Calculated properties

Compound & Symmetry & Case & Method & Remark & Density of electronic states g(E) within roughly 0.2 eV on either side of the Fermi level [states/eV per atom] \\
\hline
tetragonal Mo$_{5}$RuAl$_{2}$ & P-4m2, tetragonal & -1.6% equibiaxial strain in (110) & PBE & doubtful & 0.577 \\